{"formula": "surface-fluorinated (-111)-oriented monoclinic HfO2 (fluorine areal density 18.3 nm⁻²)", "case": "surface Hf atom (bonded to 4 F and 4 O; 2.2 Å below the adsorbate-free surface's top heavy atom) beside intact adsorbed trisilylamine, surface concentration Γ = 0.76 nm⁻²", "xc": "HSE06 ΔSCF on r2SCAN+rVV10 geometries", "remark": "its lab check passed, but had no case like this; the surface is metastable, as it has a lower form; its calibration, in a metal, may not carry over; a bond of the surface opens; less sure for a transition metal in a compound", "core-level Hf 4f7/2 binding energy (from the vacuum level of the adsorbate-free surface, calibrated to one measured line) [eV]": 24.92}